Computed values

At the r²SCAN level, a (10$\bar{1}$2) slab of trigonal CaBi$_{2}$O$_{6}$ (P$\bar{3}$1m) shows a specific surface energy of 0.94 J/m2.
According to RPBE, a (010) slab of orthorhombic Co$_{13}$Ni$_{3}$ (Amm2) has an O adsorption energy (RPBE) of -0.01 eV.